When the reaction SiH2(g) + Cl* → SiH2Cl* (insertion in a surface bond) at a surface Si atom that is rebonded to a step on Si(001)-(2×1):Cl with rebonded SB steps (A = 4.73 nm² per surface cell) is calculated with r2SCAN+rVV10, the R(Si-Si) in the transition-state geometry, new bond is 2.96 angstrom, the d(Si–Cl) at the TS (bond formed) is 2.37 angstrom, the TS bond length of the Si–Cl bond that is cleaved is 2.24 angstrom and the lower bound on the imaginary frequency of the transition state is 144 1/cm.